First-principles data

When a shorted capacitor of polar (Pca21) Hf0.5Zr0.5O2 (001) between Mo(110) electrodes (8 cation planes thick, ordered alloy, bcc Mo strained to fit the film, abrupt single-domain model, polarization counted from cubic fluorite, with W in place of the metal of the electrode's first plane at its top interface, polarized toward the top interface) is calculated with r²SCAN+rVV10 (remark: not checked against measurements), the shift of the top interface's electron barrier from the unmodified interface's is 0.51 eV.
We ran PBEsol on r²SCAN+rVV10 geometries on a shorted metal-ferroelectric-metal structure of Pca2_1 Hf0.5Zr0.5O2(001) with W(110) as top and bottom electrodes (film of 8 cation layers, cation-ordered alloy, lattice-matched bcc W, sharp interfaces and one domain, cubic fluorite as the P = 0 reference, first metal plane of the top electrode made of Ti, P up, toward the top interface) (remark: not checked against measurements; a band edge is near the Fermi level in r2SCAN+rVV10, so carriers may spill into the film; electrons in the film probably pin an interface's barrier) and found that its shift of the top interface's electron barrier from the unmodified interface's is -1.49 eV.